Calculated properties

Within DFT (r2SCAN), Ca2CuWO6 in C2/m is found to have a largest on-site spin moment of 0.673 μ_B.
SrV10O15 in Cmce was studied in PBEsol+SOC, where its largest on-site spin moment equals 1.539 μ_B and its maximum absolute local orbital moment equals 0.042 μ_B.
Within DFT-PBEsol, Cs2CaMn2Te4 in C2/m (with the lattice vectors of Cs2CaCd2Te4) is found to have a largest on-site spin moment of 4.103 μ_B.
Within LAK, PbMoF6 in P312 (+3% uniaxial strain parallel to [0001]) is found to have a largest on-site spin moment of 1.705 μ_B.
Within vdW-DF-cx, KCrF2Cl2 in P4/mmm (remark: not the ground state) is found to have a largest on-site spin moment of 2.732 μ_B.
Sc2MnTiO6 in R3 was studied in optB88-vdW+U, where its largest on-site spin moment equals 4.554 μ_B.
Sc3CoPt2 in P4/mmm (under an applied pressure of 12 GPa) was studied in LDA (VWN) (remark: doubtful), where its largest on-site spin moment equals 0.133 μ_B.
Within DFT-PBEsol, AmI2 in P2_1/c is found to have a largest on-site spin moment of 6.628 μ_B.
K2PuCl6 in C2/m was studied in HSE12, where its largest on-site spin moment equals 4.233 μ_B.
ZnCrO2 in Cmmm was studied in hybrid DFT (HSE06) (remark: doubtful: the result may have an error that comes from the set-up or the analysis), where its largest on-site spin moment equals 3.254 μ_B.
Within PBE+U, RbFeAlF6 in Imma is found to have a largest on-site spin moment of 3.790 μ_B.
Within LDA+U, CaCu3SiGe3O12 in R-3 is found to have a largest on-site spin moment of 0.659 μ_B.
Within HSEsol, Hf5CrN6 in C2/m (remark: not the ground state) is found to have a largest on-site spin moment of 2.427 μ_B.
Gd2Mn2O7 in C2/m (-3.6% uniaxial strain parallel to [100]) was studied in hybrid DFT (HSE06), where its largest on-site spin moment equals 6.864 μ_B.
Within DFT (r2SCAN), TiCr2MnO8 in Cm is found to have a largest on-site spin moment of 2.537 μ_B.
Within HSEsol, Ca3GdNP2 in Immm is found to have a largest on-site spin moment of 6.872 μ_B.
Within LAK, VSn2O6 in P42/mnm (on the lattice of MoSn2O6) is found to have a largest on-site spin moment of 1.024 μ_B.
Within mBEEF, ScTiTa2O8 in P2 (with the lattice vectors of LuScTa2O8) is found to have a largest on-site spin moment of 0.928 μ_B.
SnVPt2Se8 in P2/m was studied in PBEsol+SOC, where its largest on-site spin moment equals 1.408 μ_B and its maximum absolute local orbital moment equals 0.042 μ_B.
Ba3IrO6 in C2/m ((010) biaxial strain, ε = +1.2%) was studied in mBEEF, where its largest on-site spin moment equals 1.582 μ_B.
Within PBEsol+SOC, MgMnSe2 in P-4m2 ((001) plane strained biaxially by +2%, remaining dimensions unchanged) is found to have a largest on-site spin moment of 4.301 μ_B and a maximum absolute local orbital moment of 0.012 μ_B.
Within DFT-PBEsol, BaFeSeO6 in C2 (++−− spin pattern) is found to have a largest on-site spin moment of 1.631 μ_B and an energy difference E − E(ferromagnetic start) of 19.25 meV per Fe atom.
NpCuSbO in P4/nmm (+5.4% shear strain between [110] and [001]) was studied in hybrid DFT (HSE06), where its largest on-site spin moment equals 3.380 μ_B.
Within TASK, CsLiFeS2 in Cmme (spins up-up-down) is found to have a largest on-site spin moment of 3.385 μ_B.